Computed values

Formula & System & Theory & Remark & Stable defect charge from VBM to CBM of amorphous InGaZn$_4$O$_7$ [e] \\
\hline
O vacancy in the vicinity of the a-InGaZn$_4$O$_7$/a-HfO$_2$ interface & in the amorphous HfO$_2$, 5.4 Å away from interface 1 & TASK & one site in one model; shallow levels aren't counted; the defect moves or rebonds away from this site; a lower structure may be missing & 2 \\
O vacancy in the vicinity of the a-InGaZn$_4$O$_7$/a-Al$_2$O$_3$ interface & interface 2, depth 5.1 Å into a-Al$_2$O$_3$, 3 aluminum neighbors & DFT-HSE06 & one site in one model; shallow levels aren't counted; a lower structure may be missing & 2 \\